Ag$_{2}$SnSbTe$_{4}$ (P2/m, monoclinic), neutral tin vacancy ($\mathrm{V_{Sn}}$), 32-atom cell, from the pure elements by HSE (remark: doubtful: it includes the strain energy of another functional's geometry) => E$_{form}$ 1.43 eV
BaSr$_{4}$O$_{5}$ (barium strontium oxide) (C2/m, monoclinic), selenium-on-oxygen substitution ($\mathrm{Se_{O}}$) (next to 2 Ba and 4 Sr), 10% Se by HSE => calculated widest band gap in the vicinity of the Fermi level 4.021 eV, calculated energy gap between occupied and unoccupied states 4.021 eV